crystal & system & theory & remark & result \\
\hline
a single Rh adatom on bare NiAl(110) & - & rev-vdW-DF2 & the same calculation in r2SCAN+rVV10 missed its lab check on barriers & hopping diffusion barrier in the easiest direction 0.489 eV \\
an isolated pair of neutral Rb and Ir atoms & lowest electronic state found & scalar-relativistic r2SCAN & - & highest occupied orbital energy (0.35 Å apart) -3.38 eV; highest occupied orbital energy (0.4 Å apart) -4.00 eV; highest occupied orbital energy (0.45 Å apart) -3.84 eV; highest occupied orbital energy (0.5 Å apart) -3.93 eV; highest occupied orbital energy (0.6 Å apart) -3.43 eV; highest occupied orbital energy (0.7 Å apart) -3.47 eV \\
atomic Cl adsorbate/CoSi$_2$(110) (mixed Co/Si termination) & - & rev-vdW-DF2 & this method missed its lab check & adsorption energy (negative if bound) -3.38 eV; formation energy (against HCl(g) and H2(g)) -1.10 eV \\
yttrium aluminum garnet (YAG) & Hf$_\text{Al}$, lattice site of multiplicity 16 and Wyckoff letter a, bonded to 6 O, bond lengths averaging 1.92 Å & HSE06 & this charge state isn't settled & distance from the Hf atom to its nearest neighbour, O (charge +1) 2.05 Å; displacement of the Hf atom from the lattice site (charge +1) 0.00 Å; distance from the Hf atom to its nearest neighbour, O (charge -1) 2.03 Å; displacement of the Hf atom from the lattice site (charge -1) 0.18 Å \\